Simulation summary

compound  symmetry  functional  result
tetragonal Ag2AlBO4  I-4, tetragonal  r2SCAN's bands fitted to HSE06's (with spin-orbit coupling)  HSE06+SOC band gap of the bands used 2.44 eV
cubic ordered Hg0.125Cd0.875Te  F-43m, cubic  Boltzmann equation in r2SCAN+rVV10  max/min LTC anisotropy at 300 K (DFT-r2SCAN + BTE) 1.00; smallest eigenvalue of the κL tensor at 300 K (r2SCAN-BTE) 1.79 W/mK; average phonon broadening relative to mode frequency at 300 K from the BTE with the r2SCAN functional 3.40 %; orientation-averaged phonon thermal conductivity at 300 K from r²SCAN Boltzmann transport calculations 1.79 W/mK
hexagonal FeZn3  P6_3/mmc, hexagonal  r2SCAN  net magnetic moment μ 0.00 μB per atom
monoclinic calcium pyrovanadate  P2_1/c, monoclinic  r2SCAN+U  density ρ 3.01 g/cc; decomposition energy (negative if stable) 24 meV per atom